Within PBE0-D3(BJ), gaseous Ta(NtBu)(OMe)3 is found to have an electric dipole moment of 1.02 D, an orbital energy of the HOMO of -6.88 eV, a calculated ΔE<sub>HOMO</sub>-LUMO of 6.56 eV, a ZPE of 661.1 kJ mol⁻¹, an entropy at 298 K and standard pressure of 572 J/(mol K) and a harmonic ν̃ of the most intense IR band of 1168 1/cm.

an isolated pair of neutral V and In atoms (lowest electronic state found, positive if the In end is positive) was studied in scalar-relativistic r2SCAN, where its dipole moment with the atoms 1.2 Å apart equals -0.72 D, its dipole moment with the atoms 1.3 Å apart equals -2.16 D, its dipole moment with the atoms 1.4 Å apart equals -2.43 D, its dipole moment with the atoms 1.5 Å apart equals -2.52 D, its dipole moment with the atoms 1.6 Å apart equals -2.37 D and its dipole moment with the atoms 1.8 Å apart equals -0.87 D.

gaseous MoClF5 was studied in ωB97X-D3(BJ), where its dipole moment μ equals 0.99 D.

an isolated system of one neutral tin atom and one neutral iridium atom (lowest electronic state found, positive when Ir carries the partial positive charge) was studied in scalar-relativistic r2SCAN, where its dipole moment with the atoms 1.5 Å apart equals -1.31 D, its dipole moment with the atoms 1.6 Å apart equals -1.30 D, its dipole moment with the atoms 1.8 Å apart equals -0.22 D, its dipole moment with the atoms 2 Å apart equals -0.45 D and its dipole moment with the atoms 2.2 Å apart equals -0.85 D.

gaseous Si(OH)(OtBu) (name: (tert-butoxo)(hydroxo)silicon) was studied in ωB97M-V without VV10//ωB97X-D3(BJ), where its μ equals 1.28 D.

Within scalar-relativistic r2SCAN, an isolated system of one neutral rhodium atom and one neutral cesium atom (lowest electronic state found, positive when Cs carries the partial positive charge) is found to have a dipole moment with the atoms 0.8 Å apart of 2.23 D, a dipole moment with the atoms 0.9 Å apart of -1.50 D, a dipole moment with the atoms 1 Å apart of 1.81 D, a dipole moment with the atoms 1.1 Å apart of 0.85 D, a dipole moment with the atoms 1.2 Å apart of -0.24 D and a dipole moment with the atoms 1.3 Å apart of -0.75 D.

gaseous BH2Br was studied in PBE0-D3(BJ), where its electric dipole moment equals 0.52 D, its orbital energy of the HOMO equals -8.20 eV, its calculated ΔE<sub>HOMO</sub>-LUMO equals 6.20 eV, its ZPE equals 54.0 kJ mol⁻¹, its entropy at 298 K and standard pressure equals 246 J/(mol K) and its harmonic ν̃ of the most intense IR band equals 2619 1/cm.

Within ωB97M-V without VV10//ωB97X-D3(BJ), gaseous TaHF2 (name: difluorohydridotantalum) (remark: a ground state's spin is unsure) is found to have a μ of 0.70 D.

Within PBE0-D3(BJ), gaseous Al(N(CH3)2)Br2 is found to have a dipole moment μ of 2.14 D, an E(HOMO) of -6.85 eV, a calculated E<sub>LUMO</sub> − E<sub>HOMO</sub> of 5.82 eV, a zero-point energy of 223.7 kJ mol⁻¹ and an entropy S°(T) at T = 298 K of 399 J/(mol K).

gaseous SiH3(NHMe) (name: (methylamino)silane) was studied in ωB97M-V without VV10//ωB97X-D3(BJ), where its μ equals 1.24 D.

gaseous Si(OMe)2(OEt) (name: ethoxodimethoxosilicon) was studied in ωB97M-V without VV10//ωB97X-D3(BJ), where its μ equals 0.37 D.

gaseous GaHF2 (name: difluorohydridogallium) was studied in ωB97M-V without VV10//ωB97X-D3(BJ), where its μ equals 2.69 D.

Within PBE0-D3(BJ), gaseous Pt(EtCp)Me3 is found to have an electric dipole moment of 2.00 D, an orbital energy of the HOMO of -6.20 eV, a calculated ΔE<sub>HOMO</sub>-LUMO of 5.95 eV, a ZPE of 660.1 kJ mol⁻¹, an entropy at 298 K and standard pressure of 502 J/(mol K) and a harmonic ν̃ of the most intense IR band of 3039 1/cm.

Within PBE0-D3(BJ), gaseous ZrEt3 is found to have an electric dipole moment of 0.37 D, an orbital energy of the HOMO of -4.56 eV, a calculated ΔE<sub>HOMO</sub>-LUMO of 3.27 eV, a ZPE of 491.8 kJ mol⁻¹, an entropy at 298 K and standard pressure of 492 J/(mol K) and a harmonic ν̃ of the most intense IR band of 3020 1/cm.

gaseous Nb(OOH)Cl4 was studied in ωB97X-D3(BJ), where its dipole moment μ equals 2.77 D.

Within ωB97M-V without VV10//ωB97X-D3(BJ), gaseous TiHCl3 (name: trichlorohydridotitanium) is found to have a μ of 0.06 D.

Within scalar-relativistic r2SCAN, an isolated system of one neutral calcium atom and one neutral antimony atom (lowest electronic state found, positive when Sb carries the partial positive charge) is found to have a dipole moment with the atoms 1.2 Å apart of -5.77 D, a dipole moment with the atoms 1.3 Å apart of -2.07 D, a dipole moment with the atoms 1.4 Å apart of -2.21 D, a dipole moment with the atoms 1.5 Å apart of -2.14 D, a dipole moment with the atoms 1.6 Å apart of -2.03 D and a dipole moment with the atoms 1.8 Å apart of -3.37 D.

gaseous SnCl (name: tin monochloride) was studied in ωB97M-V without VV10//ωB97X-D3(BJ), where its μ equals 2.60 D.

an isolated system of one neutral silicon atom and one neutral molybdenum atom (lowest electronic state found, positive when Mo carries the partial positive charge) was studied in scalar-relativistic r2SCAN, where its dipole moment with the atoms 1.1 Å apart equals 2.08 D, its dipole moment with the atoms 1.2 Å apart equals 2.18 D, its dipole moment with the atoms 1.3 Å apart equals -1.45 D, its dipole moment with the atoms 1.4 Å apart equals -0.65 D, its dipole moment with the atoms 1.5 Å apart equals -0.05 D and its dipole moment with the atoms 1.6 Å apart equals 0.43 D.

Within scalar-relativistic r2SCAN, an isolated system of one neutral indium atom and one neutral thallium atom (lowest electronic state found, positive when Tl carries the partial positive charge) is found to have a dipole moment with the atoms 1.5 Å apart of 0.23 D, a dipole moment with the atoms 1.6 Å apart of 0.25 D, a dipole moment with the atoms 1.8 Å apart of 0.21 D, a dipole moment with the atoms 2 Å apart of 0.17 D, a dipole moment with the atoms 2.2 Å apart of 0.14 D and a dipole moment with the atoms 2.4 Å apart of 0.15 D.

Within ωB97M-V without VV10//ωB97X-D3(BJ), gaseous Ta(OMe)4 (name: tetramethoxotantalum) is found to have a μ of 1.50 D.

gaseous VI2 was studied in PBE0-D3(BJ), where its electric dipole moment equals 0.00 D, its orbital energy of the HOMO equals -7.57 eV, its calculated ΔE<sub>HOMO</sub>-LUMO equals 4.16 eV, its ZPE equals 3.3 kJ mol⁻¹, its entropy at 298 K and standard pressure equals 327 J/(mol K) and its harmonic ν̃ of the most intense IR band equals 341 1/cm.

an isolated pair of neutral As and Re atoms (lowest electronic state found, positive if the Re end is positive) was studied in scalar-relativistic r2SCAN, where its dipole moment with the atoms 1.4 Å apart equals -0.46 D, its dipole moment with the atoms 1.5 Å apart equals 0.06 D, its dipole moment with the atoms 1.6 Å apart equals 0.43 D, its dipole moment with the atoms 1.8 Å apart equals 0.89 D, its dipole moment with the atoms 2 Å apart equals 1.04 D and its dipole moment with the atoms 2.2 Å apart equals 1.16 D.

Within PBE0-D3(BJ), gaseous YCp2(hmds) (hmds: bis(trimethylsilyl)amido) is found to have an electric dipole moment of 1.65 D, an orbital energy of the HOMO of -6.03 eV, a calculated ΔE<sub>HOMO</sub>-LUMO of 5.11 eV, a ZPE of 1038.4 kJ mol⁻¹, an entropy at 298 K and standard pressure of 726 J/(mol K) and a harmonic ν̃ of the most intense IR band of 796 1/cm.

Within ωB97X-D3(BJ), gaseous Mo(CH3)F5 is found to have a dipole moment μ of 2.47 D.

Within PBE0-D3(BJ), gaseous IrCp(CO)(N2) is found to have an electric dipole moment of 3.47 D, an orbital energy of the HOMO of -5.66 eV, a calculated ΔE<sub>HOMO</sub>-LUMO of 4.90 eV, a ZPE of 267.0 kJ mol⁻¹, an entropy at 298 K and standard pressure of 413 J/(mol K) and a harmonic ν̃ of the most intense IR band of 2087 1/cm.

gaseous SnHBr2 (name: dibromohydridotin) was studied in ωB97M-V without VV10//ωB97X-D3(BJ), where its μ equals 2.24 D.

Within ωB97M-V without VV10//ωB97X-D3(BJ), gaseous Zn(CH2tBu)Cl (name: chloro(neopentyl)zinc) is found to have a μ of 2.99 D.

Within rev-vdW-DF2, gaseous InC9H14NO, the monomer of In2(C7H8NO)2(Me)4 (C7H8NO has SMILES CC([O-])c1ccccn1) (from the crystal with space group P2/c, 2 formula units per primitive cell, hypothetical packing copied from the Ga analogue) is found to have a dipole moment μ of 5.05 D.

gaseous CoH(CH2CHCH2)(OH)(CO)2 was studied in ωB97X-D3(BJ) (remark: a species has a lower, rearranged form), where its dipole moment μ equals 2.61 D.

gaseous RuH(NH2)(CO)3 was studied in ωB97X-D3(BJ), where its dipole moment μ equals 1.17 D.

gaseous BMe2(CH2SiMe3) was studied in PBE0-D3(BJ), where its electric dipole moment equals 0.40 D, its orbital energy of the HOMO equals -7.90 eV, its calculated ΔE<sub>HOMO</sub>-LUMO equals 7.60 eV, its ZPE equals 565.3 kJ mol⁻¹, its entropy at 298 K and standard pressure equals 478 J/(mol K) and its harmonic ν̃ of the most intense IR band equals 1204 1/cm.